Computed values

According to ωB97X-D3(BJ), the gas-phase abstraction Pt(MeCp)(CH3)3 + Cl → Pt(cyclo[C(CH2)CHCHCHCH])(CH3)3 + HCl has a reaction entropy ΔS<sub>r</sub> (298 K, 1 bar) of 23.4 J/(mol K).